Computed values

Within r²SCAN+SOC, the Au₂SiTe₄ (101) surface in I4̄2m (5.2 Å film) is found to have a work function Φ of 5.3 eV.

A (100) thin film of YZnGa₃ (about 8 Å thick, with In for the outermost Ga) was studied in DFT-HSE06, where its work function Φ equals 4.0 eV.

Within BEEF-vdW, a sheet of NbSn3S8 in C2/m (2 layers) (remark: doubtful: the cells may differ in a second way, such as a distortion that only some of them made, so their differences needn't come from the stated change) is found to have a work function Φ of 6.0 eV.

A (101̄0) thin film of Ni₂InGa₂ (about 11 Å thick (on the ordered crystal's own axes), with Zn for the outermost Ga) was studied in DFT (LDA), where its work function Φ equals 4.7 eV.

Within DFT-PBEsol, the (10-10) surface of Zr6AlAs2 in P-62m (19.0 Å film) is found to have a work function Φ of 3.6 eV.

The (010) surface of CsKPt2O4 in Amm2 (5.1 Å film) was studied in DFT-HSE06, where its work function Φ equals 3.2 eV.

A (110) thin film of YZr₂Ga (about 8 Å thick (on the ordered crystal's own axes), with Hf for the outermost Zr) was studied in r²SCAN-L, where its work function Φ equals 3.2 eV.

Within DFT-PBEsol, the MnCoGa (100) surface in I4mm (5.9 Å film) is found to have a work function Φ of 4.1 eV.